{"compound": "PbZrS3", "space_group": "Pnma", "method": "r2SCAN", "static permittivity": 26.4}
{"compound": "Mg₄NF₅", "space_group": "C2/m", "method": "r2SCAN", "static permittivity": 11.7}
{"compound": "CuTaF6", "space_group": "R-3", "method": "r2SCAN", "static permittivity": 8.1}
{"compound": "AlIn₃As₄", "space_group": "P4̄3m", "method": "r2SCAN and r2SCAN+rVV10", "static permittivity": 13.6}
{"compound": "GeSe (germanium selenide)", "space_group": "R3m", "method": "r2SCAN", "static permittivity": 39.2}
{"compound": "MgHgS2", "space_group": "R3m", "method": "r2SCAN", "static permittivity": 11.8}
{"compound": "Ba2YAlS5", "space_group": "Cmc21", "method": "r2SCAN and r2SCAN+rVV10", "static permittivity": 11.3}
{"compound": "W₂Sr₃O₉", "space_group": "C2/c", "method": "r2SCAN", "static permittivity": 46.0}